Simulation summary

Within PET-OMAD-S (machine-learned potential), rhombohedral HgPbSTe (space group R3m) (using the CdPbSTe cell parameters) (remark: without LO-TO splitting) is found to have a highest phonon wavenumber at q = 0 (without LO–TO splitting) of 173 cm^-1.
Within DFT (r2SCAN), L12 AuCu3 (space group Pm-3m) (uniaxial strain ε = +2% along [001]) is found to have a lowest zone-center optical phonon frequency (negative if imaginary) of 110.5 cm^-1.
Within r2SCAN+rVV10, hexagonal NbWS4 (space group P-6m2) is found to have a density of states N(E) averaged over approximately EF ± 0.2 eV of 0.423 states/eV per atom.
monoclinic BiSbSe3 (space group C2/m) was studied in hybrid DFT (HSE06), where its calculated bandgap energy equals 0.96 eV.
Within DFT (r2SCAN), orthorhombic Ti3VSi2Ge2 (space group Pmmm) (-1.6% equibiaxial strain in (001)) is found to have a lattice parameter along the a axis of 3.522 Å, a b-axis length of 4.367 Å, a lattice parameter c of 7.585 Å, a calculated density of 5.636 g cm⁻³, a mean nearest-neighbour distance of 2.575 Å and a distance from vanadium to the closest atom in its first coordination shell of 2.552 Å.
rhombohedral InGaSe3 (space group R32) was studied in DFT (r2SCAN), where its density of states N(E) averaged over approximately EF ± 0.2 eV equals 0.121 states/eV per atom, its Hill shear modulus equals 19.91 GPa, its polycrystalline Young's modulus (Hill) equals 54.58 GPa, its stiffness matrix element C11 equals 109.3 GPa, its stiffness matrix element C12 equals 66.06 GPa and its stiffness matrix element C13 equals 42.99 GPa.
hexagonal Ni7Si4 (space group P-6m2) (+3% equibiaxial strain in (0001)) was studied in DFT (PBEsol), where its strain perpendicular to the (0001) plane equals -1.550 %.
trigonal Ti3Ta5C4 (space group P3m1) (uniaxial strain ε = -1.5% along [0001]) was studied in DFT (r2SCAN), where its cell volume per atom equals 13.3 A^3/atom.